Computed values

According to r²SCAN+rVV10, CdGa2GeAs4 (I-4) has a rigidity modulus of 38 GPa and an elastic modulus (E) of 96 GPa.

At the r2SCAN level, MgO (P63/mmc) shows a theoretical density of 3.60 g/cm3, an energy relative to competing phases of 14 meV atom⁻¹ and an E_coh of 5.23 eV/atom. Experimentally, MgO (Fm-3m) has a cohesive energy of 242 kcal/mol (heat of vaporization). Experimentally, MgO (periclase, Fm-3m) has a density of 3.58 g/cm³ (298 K).

At the r2SCAN level, Ba2In2O4(O2) (Amm2) shows a formation energy from the elements of -2.0 eV/atom.

According to HSE06, CdGaAsS (R3m) has a net magnetization of 0.0 μB per atom.